Crystal & Space group & System & Functional & Result \\
\hline
4H-SiC & P63mc & P_{Si}-Sc_{Si} associate, 4H, q = +1, S = 1/2, Si(k)–Si(k) sites, approx. C1 symmetry & PBEsol on HSE06 geometries & net spin on all the C atoms 0.84 electrons; net spin on all the P atoms 0.00 electrons; net spin on all the Sc atoms 0.10 electrons; net spin on all the Si atoms 0.06 electrons \\
monoclinic HfO2 & P21/c & C on O's site next to Ca on Hf's site, charge 0, spin 1, on the O site with 3 Hf at a mean 2.08 Å, about C1 symmetry & r2SCAN on HSE06 geometries & net spin on all the C atoms 1.24 electrons; net spin on all the Ca atoms 0.04 electrons; net spin on all the Hf atoms 0.21 electrons; net spin on all the O atoms 0.51 electrons \\